Computed values

## Fe3Mg4Ca4H22 (P-43m)
r2SCAN+SOC results
valence-band spin splitting: 0.00 meV
spin-orbit-induced spin splitting in the conduction band: 0.00 meV

## C5H3N3 (P212121)
r2SCAN+SOC results
valence-band spin splitting: 0.00 meV
spin-orbit-induced spin splitting in the conduction band: 0.00 meV